BN(CH3)2/Mo(110) adsorption system by rev-vdW-DF2 (remark: this method missed its lab check) => formation energy (against BH3(g), NH3(g), CH4(g) and H2(g)) -0.91 eV
one excess H2O in molecular or dissociated (2 OH) form in a-InGaZnO (In/Ga/Zn = 2/1/1), at a site beside a void where it rests at charge 0 as two hydroxyls, with O bonded to Zn at 2.06 Å, In at 2.11 Å, and O bonded to Ga at 1.85 Å, Zn at 2.04 Å, Fermi level at the conduction band minimum, against water vapour by HSE (remark: a learned potential made the glass; not checked against measurements, and a related check on crystals missed; without dispersion; one site in one model) => formation energy (charge 0) -1.16 eV
O vacancy near the interface between amorphous Al2O3 and bixbyite In2O3(001), Al2O3 on top, 1.9 Å into the amorphous Al2O3 from interface 1, at a site bonded to 3 Al, Fermi level at the VBM of bixbyite In2O3, against O2 molecules by HISS (remark: one site in one model; includes a wider rearrangement of the stack; not converged with the cell's size; a lower structure may be missing; not checked against measurements) => formation energy (charge +2) -3.81 eV
Ta(NH)F4 adsorbed on N-terminated ε-TaN(10-11) by r2SCAN+rVV10//rev-vdW-DF2 (remark: the same calculation in rev-vdW-DF2 missed its lab check; some starts fell apart, so it may be short-lived) => formation energy (against Ta(s), HF(g), NH3(g) and H2(g)) -9.34 eV
interstitial fluorine in amorphous indium zinc oxide (In:Zn = 1:1), site where it relaxes to a fluoride ion in the -1 charge state, F coordinated to two Zn (2.10, 2.11 Å) and one In (2.29 Å), Fermi level at the CBM, referenced to ½F2 by HSE06 (relaxed in HSE06) (remark: a learned potential made the glass; not checked against measurements; one site in one model) => formation energy (charge -1) -2.42 eV
adsorbed CHCHCCHCHC on the Si termination of C49-TiSi2(021) (indexed with a < c < b) by RPBE//rev-vdW-DF2 (remark: the same calculation in rev-vdW-DF2 missed its lab check; the surface itself rearranges) => formation energy (against CH4(g) and H2(g)) 8.26 eV
the Cu vacancy on fcc Cu(110), in a larger cell of 160 sites, ideal cut by RPBE (remark: not checked against measurements) => formation energy (against the bulk) 0.26 eV
N on O's site in amorphous In-Zn oxide (In:Zn = 1:3), at an O site originally bonded to In at 2.08 Å, In at 2.11 Å, Zn at 2.15 Å, In at 2.35 Å, Fermi level at the conduction band minimum, against ½N2 and ½O2 by DD-PBE0 (remark: a learned potential made the glass; not checked against measurements, and a related check on crystals missed; a single hole may be bound too weakly; one site in one model) => formation energy (charge 0) 4.36 eV
CH3CH(C)NCHC/Ni(111) adsorption system by rev-vdW-DF2 (remark: this method missed its lab check) => formation energy (against CH4(g), NH3(g) and H2(g)) 5.73 eV
amorphous indium gallium zinc oxide (In:Ga:Zn = 5:1:6 in atomic ratio) with interstitial fluorine, at a site where it rests at charge -1 as a fluoride ion, with F bonded to Ga at 1.89 Å, Zn at 2.04 Å, In at 2.51 Å, Fermi level at the conduction band minimum, against ½F2 by HISS (remark: a learned potential made the glass; not checked against measurements; one site in one model) => formation energy (charge -1) -2.84 eV
CH3C(CH)(CH3)NH2/Co(0001) adsorption system by optB88-vdW//rev-vdW-DF2 (remark: the same calculation in rev-vdW-DF2 missed its lab check) => formation energy (against CH4(g), NH3(g) and H2(g)) 2.42 eV
Si-terminated TiSi(210) slab with CN adsorbed (bulk axes b < c < a) by rev-vdW-DF2 (remark: this method missed its lab check) => formation energy (against CH4(g), NH3(g) and H2(g)) 1.91 eV
Si vacancy near the interface of SiO2 on Si(001) under 1.5% biaxial tension, at a depth of 7.6 Å in the Si from interface 1, site bound to 4 Si, Fermi energy at the Si valence band edge, Si as reference state by HSE (remark: one site in one model; not checked against measurements) => formation energy (charge +2) 4.37 eV, formation energy (charge +1) 4.02 eV, formation energy (charge 0) 4.11 eV, formation energy (charge -1) 4.66 eV
Ir(CH2CHCH2)(CO)2 adsorbate on IrSi(011) with Si termination, indexed with axes b < a < c by r2SCAN+rVV10//rev-vdW-DF2 (remark: the same calculation in rev-vdW-DF2 missed its lab check) => formation energy (against Ir(s), CH4(g), H2O(g) and H2(g)) 5.32 eV
one N atom replacing one O atom in amorphous In-Ga oxide (In:Ga atomic ratio 2:1), for EF at the conduction band minimum and ½N2 and ½O2 reservoirs, at the oxygen site formerly bound to gallium at 1.87 and 1.89 Å and indium at 2.41 and 2.47 Å by r²SCAN (remark: a learned potential made the glass; not checked against measurements, and a related check on crystals missed; a single hole may be bound too weakly; one site in one model; a lower form of another sort isn't counted) => formation energy (charge 0) 4.61 eV
interstitial F in amorphous In-Ga oxide (In:Ga = 3:1), at a site where it rests at charge -1 as a fluoride ion, with F bonded to Ga at 2.05 Å, Ga at 2.07 Å, In at 2.19 Å, Fermi level at the conduction band minimum, against ½F2 by r²SCAN (remark: a learned potential made the glass; not checked against measurements; one site in one model) => formation energy (charge -1) -2.58 eV
CCHCHC adsorbed on Rh(111) precovered with 6.0 O per nm², 1.01 nm² cell by RPBE//rev-vdW-DF2 (remark: the same calculation in rev-vdW-DF2 missed its lab check on clean surfaces) => formation energy (against CH4(g) and H2(g)) 6.41 eV, change in adsorption energy from the clean surface (positive if weaker) 1.00 eV
vacant O site near the amorphous HfO2/monolayer WSe2 interface, 4.2 Å inside amorphous HfO2 from interface 2, site coordinated by 3 Hf, Fermi level at the valence band maximum of single-layer WSe2, relative to O2 molecules by HISS (remark: one site in one model; not converged with the cell's size; not checked against measurements) => formation energy (charge 0) 6.58 eV
surface-bound Al(CH3CH(CH3)O)(C2H5) on the (110) facet of gamma-phase TiAl terminated by aluminum atoms by r2SCAN+rVV10//rev-vdW-DF2 (remark: the same calculation in rev-vdW-DF2 missed its lab check; the slab's lower magnetic state isn't used) => formation energy (against Al(s), CH4(g), H2O(g) and H2(g)) 1.11 eV
amorphous indium gallium zinc oxide (In:Ga:Zn = 4:2:3 in atomic ratio) with interstitial oxygen, at a site where it rests at charge 0 as a peroxide ion, with O bonded to Ga at 1.96 Å, In at 2.19 Å, and O bonded to In at 2.09 Å, Zn at 2.19 Å, In at 2.64 Å, Fermi level at the conduction band minimum, against ½O2 by HISS (remark: a learned potential made the glass; not checked against measurements, and a related check on crystals missed; one site in one model) => formation energy (charge 0) 1.16 eV
CCHCH2CO/Ru(0001) adsorption system by rev-vdW-DF2 (remark: this method missed its lab check) => formation energy (against CH4(g), H2O(g) and H2(g)) 3.41 eV
peroxide O-O bond arising from self-trapping of holes (net charge +2) in InGaZnO4 glass cooled at 270 K ps⁻¹, on atoms within a few Å of an O site at the top of the valence band, originally bonded to Ga at 1.86 Å, Zn at 1.93 Å, In at 2.09 Å, Fermi level at the conduction band minimum, against the perfect film by HSE (remark: a learned potential made the glass; not checked against measurements, and a related check on crystals missed; one site in one model) => formation energy (charge +2) 3.65 eV
TiI* on Al-terminated Al3Ti(110) by RPBE//rev-vdW-DF2 (remark: the same calculation in rev-vdW-DF2 missed its lab check) => formation energy (against Ti(s), HI(g) and H2(g)) -1.49 eV
CH3CHCHC* on Al/Rh-terminated RhAl(110) by RPBE//rev-vdW-DF2 (remark: the same calculation in rev-vdW-DF2 missed its lab check) => formation energy (against CH4(g) and H2(g)) 5.56 eV
molecular N2 trapped interstitially in an amorphous In/Ga/Zn oxide, In:Ga:Zn = 1:4:1, void-adjacent site where it sits as molecular N2 in charge state 0, neither N bonded to a metal, EF at the CBM, relative to N2 gas by HSE (remark: a learned potential made the glass; not checked against measurements; without dispersion; one site in one model) => formation energy (charge 0) 1.08 eV
amorphous indium gallium zinc oxide (In:Ga:Zn = 2:3:1 in atomic ratio) with interstitial oxygen, peroxo site, q = 0 geometry: d(O–Ga) = 1.94 Å, d(O–In) = 2.12 Å, d(O′–Ga) = 2.00 Å, d(O′–In) = 2.61 Å, EF = EC, vs. ½O2 by HSE (remark: a learned potential made the glass; not checked against measurements, and a related check on crystals missed; one site in one model) => formation energy (charge 0) 1.16 eV
interstitial Cl in amorphous In-Ga-Zn oxide (In:Ga:Zn = 1:3:6), mean over sites, Fermi level at the conduction band minimum, against ½Cl2 by HSE06 (relaxed in HSE06) (remark: a learned potential made the glass; not checked against measurements) => formation energy (charge -1) -1.15 eV
near-interface O vacancy in Si4O5N2/Si(001), d = 1.3 Å into a-Si4O5N2 from interface 2, 2 Si nearest neighbors, EF − EV(Si) = 0, O2-molecule chemical potential by HSE (remark: one site in one model; not checked against measurements) => formation energy (charge +2) 6.58 eV, formation energy (charge +1) 6.55 eV, formation energy (charge 0) 4.89 eV
F on O's site in amorphous Ga-Zn oxide (Ga:Zn = 1:1), at an O site originally bonded to Ga at 1.88 Å, Ga at 1.88 Å, Ga at 1.97 Å, Fermi level at the conduction band minimum, against ½F2 and ½O2 by DD-PBE0 (remark: a learned potential made the glass; not checked against measurements; one site in one model) => formation energy (charge +1) 1.06 eV, formation energy (charge -1) 0.17 eV
interstitial F in amorphous In-Ga oxide (In:Ga = 1:5), mean over 4 sites with 2 Ga around the defect's anion, Fermi level at the conduction band minimum, against ½F2 by HSE (remark: a learned potential made the glass; not checked against measurements) => formation energy (charge -1) -3.29 eV
substitutional N at the O site in a-InGaZnO with In:Ga:Zn = 3:1:1, relative to half a molecule each of N2 and O2, electron chemical potential at the CBM, O site with original nearest neighbours Ga at 1.85, 1.95 Å and In at 2.16 Å by HSE (remark: a learned potential made the glass; not checked against measurements, and a related check on crystals missed; a single hole may be bound too weakly; one site in one model) => formation energy (charge 0) 4.29 eV
Ti(CH3CH(CH3)O) bound to the mixed Si–Ti termination of Ti5Si3(0001) by RPBE//rev-vdW-DF2 (remark: the same calculation in rev-vdW-DF2 missed its lab check; its magnetic state may differ from rev-vdW-DF2's; the program warned about an electronic state) => formation energy (against Ti(s), CH4(g), H2O(g) and H2(g)) 1.04 eV